First-principles data

| Crystal | Case | Method | Remark | Lower bound on the uptake rate on Cu(111) relative to that on SiOCH at 150 °C, as log10 | Lower bound on the uptake rate on Cu(111) relative to that on SiOCH at 250 °C, as log10 | Lower bound on the uptake rate on Cu(111) relative to that on SiOCH at 350 °C, as log10 | Upper end of the range of log10(rate on Cu(111) / rate on SiOCH) for uptake at 150 °C | Upper end of the range of log10(rate on Cu(111) / rate on SiOCH) for uptake at 250 °C | Upper end of the range of log10(rate on Cu(111) / rate on SiOCH) for uptake at 350 °C |
|---|---|---|---|---|---|---|---|---|---|
| bare Cu(111) versus methylated amorphous SiO2 (a model of SiOCH), with 2.8 Si-CH3 and 1.4 OH per nm² | initial uptake of bis(ethylcyclopentadienyl)ruthenium after the inhibitor aniline (100 Pa; a full layer wherever it stays), precursor at 10 Pa | transition-state theory on optB88-vdW//r²SCAN+rVV10 (no better than guessing on published processes) | r2SCAN+rVV10 missed its lab check on sticking probabilities; first steps on ideal surfaces, not a film's selectivity; one patch of a glass that a learned potential made; the limits are for a further step that takes 1 s or no time; the slab may have a lower form; this approach missed its lab check on selectivity; uptake on Cu(111) is rough; uptake on SiOCH is rough | 9.4 | 9.8 | 7.6 | 18.1 | 13.2 | 10.4 |